Computed values

compound, space group, theory, avg. NN distance at the Cd site (9 neighbors) [Å]
Cd2SeSO6, "Pm, No. 6", DFT-PBEsol, 2.598